Computed values

[HSE06 on r²SCAN geometries] non-crystalline In–Ga–Zn oxide with [In]:[Ga]:[Zn] = 5:1:3, Zn atom (bonded to 4 O; 3.42 Å from the defect) at an O vacancy holding one H (charge +1; as H on metal; the missing O was bonded to 2 In, 1 Ga and 1 Zn; nearest metals Ga at 2.0 Å, In at 2.3 Å, In at 2.5 Å, Zn at 2.5 Å and In at 3.4 Å) (remark: such values missed their lab check; a learned potential made the glass): quadrupole coupling C_Q of ⁶⁷Zn = -16.9 MHz
[DFT (r2SCAN)] Cu (No. 225), cleavage along a (111) plane decorated with H interstitials, H areal density 36.17 nm⁻², i.e. 2 per 2D primitive cell, uncharged cell, interlayer spacing 2.06 Å at the cut (remark: the guests by themselves already part the crystal): change in the relaxed work of separation per H atom (its segregation energy from the crystal to the new surface, negative if it embrittles) = -0.53 eV, relative change in the relaxed work of separation (from the pure crystal's) = -97.3 %
[harmonic transition-state theory on optB88-vdW//rev-vdW-DF2] CH2C(CH)OH* dissociation to CH2C(CH)O* + H* at the (10-15) surface of ruthenium (remark: the same calculation in rev-vdW-DF2 missed its lab check on barriers): log10 of the forward rate constant in s⁻¹ (200 °C) = 10.2, log10 of the forward rate constant in s⁻¹ (300 °C) = 10.7, log10 of the forward rate constant in s⁻¹ (400 °C) = 11.1, log10 of the backward rate constant in s⁻¹ (300 °C, per site at unit coverages) = 2.8
[hybrid DFT (HSE06)] alpha-quartz SiO2 (P3221), As on Si's site next to a vacancy of O, charge 0, spin 1/2, about C1 symmetry, nucleus: O with 1 Si at 1.62 Å and 1 As at 1.77 Å, 3.42 Å from the atom with the most spin: net p spin on the atom (in its PAW sphere) = 0.001 electrons
[HSE06-D3(BJ)//r²SCAN+rVV10] monoclinic ZrO2(-111), hydroxylated (4.5 bridging OH per nm²), reaction O-[C3H9Si]* + MoO2Cl2 → O-MoO2Cl* + [C3H9Si]Cl at a full inhibitor layer of (dimethylamino)trimethylsilane (bound by SiMe3(NMe2) + H* → SiC3H9* + C2H7N; 3.0 per nm²), 1.33 nm² periodic slab model (remark: not checked against measurements; the top may be a constrained point on the way into the layer): transition-state energy (relative to the separated reactants) = 0.44 eV
[HISS] interstitial H in amorphous In-Ga-Zn oxide (In:Ga:Zn = 1:3:2), mean over samples, Fermi level at the conduction band minimum, against ½H2 (remark: a learned potential made the glass; the activation energy is too high, to judge by measurements): lowest formation energy plus long-range migration barrier (charge +1) = 1.11 eV
[PBEsol ΔSCF on r²SCAN+rVV10 geometries] bare (0001)-oriented cobalt surface, surface Co atom (bonded to 9 Co, and to Si and Cl of the adsorbate; 0.1 Å above the adsorbate-free surface's top heavy atom) beside reacted SiHCl3 (split into Cl2Si (on Co), H (on Co) and Cl (on Co)), coverage = 1.19/nm2 (remark: its lab check passed, but had no case like this; its calibration, in a metal, may not carry over; other products may be lower; about the mean of a spin-split line): core-level Co 2p3/2 binding energy (from the Fermi level, calibrated to one measured line) = 778.18 eV
[CCSD(T)//ωB97X-D3(BJ)] gas-phase electron-impact dissociative ionization P(OH) + e⁻ → OH⁺ + P + 2e⁻ (remark: not checked against measurements): thermochemical threshold energy at 0 K = 16.56 eV
[rev-vdW-DF2 with HSE06 band edges] zinc-blende InAs (F-43m), Fe on In's site, with the pure elements as reservoirs (remark: not checked against measurements): formation energy with Fermi level in mid gap = 1.41 eV, most stable charge with Fermi level in mid gap = 0.00 e
[DD-PBE0 on HSE06 geometries] 4H-SiC, chlorine replacing carbon, 4H polytype, charge +2, spin 1/2, on the hexagonal site of C, about Cs symmetry, nucleus: Si with 4 C at 1.89 to 1.91 Å and 1 Si at 2.63 Å, 2.63 Å from the atom with the most spin: net spin on the atom (in its Voronoi cell) = 0.050 electrons
[scalar-relativistic r²SCAN] isolated system of one neutral strontium atom and one neutral palladium atom, lowest state identified, negative values mean the palladium end is negative: dipole moment (1.3 Å apart) = -4.91 D, dipole moment (1.4 Å apart) = -4.88 D, dipole moment (1.5 Å apart) = -4.72 D, dipole moment (1.6 Å apart) = -4.54 D, dipole moment (1.8 Å apart) = -4.34 D, dipole moment (2 Å apart) = -4.33 D
[LAK on r²SCAN geometries] amorphous InGaZnO4 of low density (5.24 g/cm³), Zn atom (bonded to 4 O; 3.75 Å from the defect) at an O vacancy holding one H (charge -1; as H on metal; the missing O was bonded to 2 In and 1 Ga; nearest metals Ga at 1.8 Å, In at 2.2 Å, In at 2.5 Å, Ga at 3.2 Å and In at 3.5 Å) (remark: such values missed their lab check; a learned potential made the glass; metals trap two of the electrons, and in HSE06 such forms are almost never as stable as charge +1; includes a lasting rearrangement of the glass): quadrupole coupling C_Q of ⁶⁷Zn = 26.7 MHz
[rev-vdW-DF2] Nb on Mo's site beside O on S's site in free-standing monolayer 2H-MoS2 (remark: such values missed their lab check): transition level above valence band (+1/0) = -0.25 eV, transition level below conduction band (+1/0) = 1.98 eV, transition level relative to the vacuum level (+1/0) = -6.42 eV, transition level above valence band (0/-1) = 0.59 eV, transition level below conduction band (0/-1) = 1.14 eV, transition level relative to the vacuum level (0/-1) = -5.57 eV
[RPBE//rev-vdW-DF2] reaction Hacac* → acac* + H* on Co/Si-terminated CoSi(100), Hacac: acetylacetone (enol), acac: acetylacetonate: activation barrier from the adsorbed reactant = 0.63 eV, energy of the transition state relative to the gas-phase reactant = 0.53 eV
[DFT-PBEsol] H–Si(100)(2×1) with one Si–H bond per dimer atom, band of the scissor of CH2 bonded to C and N (mixed with the antisymmetric deformation of CH3 bonded to C; antisymmetric deformation of CH3 bonded to N; 2 modes per cell) at the reacting site after the step Si-H* + Hf(NEtMe)4 → Si-Hf(NEtMe)3* + HNEtMe, slab model with a cell area of 1.2 nm² (remark: not checked against measurements; the product may have lower forms): infrared intensity (per cell, field normal to the surface) = 1.9 km/mol
[r²SCAN+rVV10] In+Ta co-substituted Hf0.5Zr0.5O2 with the tetragonal P42/nmc structure (cation-site fractions: 3.12% In, 3.12% Ta), 0 GPa, Hf15Zr15InTaO64 quasirandom supercell, single configuration (remark: not checked against measurements): shortest edge of the pseudocubic cell = 5.064 Å, middle edge of the pseudocubic cell = 5.065 Å, longest edge of the pseudocubic cell = 5.200 Å
[r²SCAN-D4//ωB97X-D3(BJ)] dissociation of gaseous SnCl2(AsH3) into SnCl2 and AsH3 (remark: not checked against measurements): bond dissociation energy at 0 K = 0.35 eV
[rev-vdW-DF2] Cu_Si defect 2.1 Å beneath the Sc-terminated (010) surface of ScSi, axes c < a < b (remark: this method missed its lab check on pure metals; run without spin, though it may be magnetic): substitution energy (Cu taken from solid Cu, Si returned to solid Si) = 1.08 eV
[DFT (r2SCAN)] amorphous In-Ga-O with In:Ga = 3:1, O atom (bonded to 2 In and 1 Ga; 3.41 Å from the defect) at interstitial H (charge -1; as a hydroxyl; nearest metals In at 2.5 Å, In at 2.7 Å, In at 2.7 Å, In at 2.7 Å and In at 2.8 Å) (remark: such values missed their lab check; a learned potential made the glass; it may ionize in a larger cell; metals trap two of the electrons, and in HSE06 such forms are almost never as stable as charge +1): quadrupole coupling C_Q of ¹⁷O = 4.42 MHz, field-gradient asymmetry η = 0.48
[DFT (r2SCAN)] W2N (No. 141) (remark: not checked against measurements; the lattice has imaginary phonons at 295 K in one or more functionals): Fermi surface area summed over both spins = 34.8 Å⁻², mean Fermi velocity = 5.54 ×10⁵ m/s, density of states at the Fermi level = 0.502 states/(eV atom)
[transition-state theory on ωB97M-V//r²SCAN+rVV10] amorphous HfO2 with 6.7 OH per nm², (cyclopentadienyl)tris(dimethylamido)hafnium adsorbed on a full inhibitor layer of trimethoxy(propyl)silane (bound by Si(nPr)(OMe)3 + H* → SiC5H13O2* + CH4O; 2.5 per nm²), 1.19 nm² cell, gas at 10 Pa (remark: not checked against measurements; one patch of a glass that a learned potential made; with estimated vibrations): log10 of the equilibrium fractional coverage by the intact molecule, ignoring reactions (250 °C) = -8.2
[ωB97M-V without VV10//ωB97X-D3(BJ)] gaseous Ga(SH), name: (sulfanyl)gallium (remark: not checked against measurements): mean static electronic polarizability = 8.90 Å³
[LAK on r²SCAN geometries] amorphous Ga-Zn-O with Ga:Zn = 1:2, Zn atom (neighbours O at 1.88, 1.91 and 1.92 Å; nearest metal Zn at 2.79 Å; 2.1 Å from the defect) at an O vacancy (charge +1; the missing O was bonded to 1 Ga and 3 Zn; nearest metals Zn at 2.0 Å, Zn at 2.1 Å, Zn at 2.3 Å, Zn at 3.0 Å and Ga at 3.0 Å) (remark: not checked against measurements; a learned potential made the glass; the isotropic part lacks core polarization; this form is never the stable one in HSE06): isotropic ⁶⁷Zn hyperfine coupling = 37.1 MHz, principal ⁶⁷Zn hyperfine value (smallest in size) = 26.3 MHz, principal ⁶⁷Zn hyperfine value (middle in size) = 32.4 MHz, principal ⁶⁷Zn hyperfine value (largest in size) = 52.4 MHz
[B2GP-PLYP-D3(BJ)//ωB97X-D3(BJ)] dissociative electron attachment to gas-phase SiF3(OSiH3) forming SiH3O⁻ and SiF3 (remark: not checked against measurements): thermochemical threshold energy at 0 K = 3.01 eV